Computed values

thermal ALD of NiSi2 on Si-terminated NiSi2(111) from NiCp2, then Si2Cl6, then H2, doses: 10 Pa for 2 s then 100 Pa for 10 s then 100 Pa for 10 s, with 5 s purges / a mean-field microkinetic model on rev-vdW-DF2 (worse than guessing on published processes) (remark: this model missed its lab check; growth from the precursor alone may be false; the model has no sink for the precursor's carbon, so any that stays limits growth; saturation is unsure, as dense layers rebuild the surface; self-limited growth, off the film's composition, with solid C favoured) / net Ni growth per cycle (400 °C) 1.1 atoms/nm² / net Si growth per cycle (400 °C) 0.44 atoms/nm²
thermal ALD of NiSi on Ni/Si-terminated NiSi(111) from Ni(dmap)2, then SiH3CH3, doses: 10 Pa for 2 s then 100 Pa for 10 s, with 5 s purges, dmap: 1-dimethylamino-2-propoxide / a mean-field microkinetic model on RPBE//rev-vdW-DF2 (worse than guessing on published processes) (remark: this model missed its lab check; the precursor already loosens a ligand as it lands; the model has no sink for the precursor's carbon, so any that stays limits growth; saturation is unsure, as dense layers rebuild the surface; no growth of NiSi, with solid SiO2 favoured; that may be false, as this functional puts deposition too far uphill; not yet steady) / net Ni growth per cycle (400 °C) 0.013 atoms/nm² / net Si growth per cycle (400 °C) 0.026 atoms/nm²
thermal ALD of Ni2Si on Ni-terminated δ-Ni2Si(100) (axes b < a < c) from Ni(iPr-amd)2, then SiH4, then H2, doses: 10 Pa for 2 s then 100 Pa for 10 s then 100 Pa for 10 s, with 5 s purges, iPr-amd: N,N'-diisopropylacetamidinate / a mean-field microkinetic model on rev-vdW-DF2 (worse than guessing on published processes) (remark: this model missed its lab check; growth from the precursor alone may be false; the model has no sink for the precursor's carbon, so any that stays limits growth; saturation is unsure, as dense layers rebuild the surface; by-products leave only because the model's crowding weakens their binding; unlimited, CVD-like growth from an endless supply of gas, off the film's composition, with solid C favoured) / net Ni growth per cycle (300 °C) 39 atoms/nm² / net Si growth per cycle (300 °C) 78 atoms/nm²